Calculated properties

According to DFT-HSE06, O interstitial defect in the vicinity of the orthorhombic HfO2(100)/a-SiO2 interface (0.1 Å into the orthorhombic HfO2 from interface 1, bonded to 4 Hf at charge +1, bonded to 3 Hf at charge -2) (remark: one site in one model; shallow levels aren't counted; the defect moves or rebonds away from this site; its depth differs with its charge) has a preferred charge state with EF at the top of the valence band of orthorhombic HfO2 of 1 e and a stable charge state (EF at CBM of orthorhombic HfO2) of -2 e.